Compound; Case; Theory; Remark; Surface reaction energy ΔE, each adsorbate in its own cell [eV]
the reaction O3* → O2* + O* on Rh(211) precovered with 1.7 (Cp) per nm²; 1.78 nm² cell; optB88-vdW//rev-vdW-DF2; "not checked against measurements; an adsorbed state may be short-lived; it may split as it lands; the search may have missed a lower arrangement of the layer"; -2.88
elementary step Ta(CH3O)4(NH3)(ad) → Ta(CH3O)4(ad) + NH3(ad) on ε-TaN(10-11) terminated by N atoms; -; optB88-vdW//rev-vdW-DF2; this method puts whole depositions too far uphill; -1.00